First-principles data

Compound, Space group, System, Method, Result
Nb₃W₄Mo, "P4/mmm, #123", -, PBEsol+DMFT, largest paramagnetic-state d-shell local moment at long times 0.066 Bohr magnetons; instantaneous d-shell moment (maximum over sites) 1.720 Bohr magnetons; quasiparticle mass enhancement 1.034
Cs2NaTiCl6, Fm-3m, at 3 GPa, PBEsol+DMFT, largest paramagnetic-state d-shell local moment at long times 0.988 Bohr magnetons; instantaneous d-shell moment (maximum over sites) 1.387 Bohr magnetons
Pd₄HgO₈, "R3̄m, #166", -, PBEsol+DMFT, largest paramagnetic-state d-shell local moment at long times 1.387 Bohr magnetons; instantaneous d-shell moment (maximum over sites) 1.568 Bohr magnetons
La2CoAg, P21/m, -1.5% uniaxial strain along [010], PBEsol+DMFT, largest paramagnetic-state d-shell local moment at long times 0.106 Bohr magnetons; instantaneous d-shell moment (maximum over sites) 1.446 Bohr magnetons; quasiparticle mass enhancement 1.126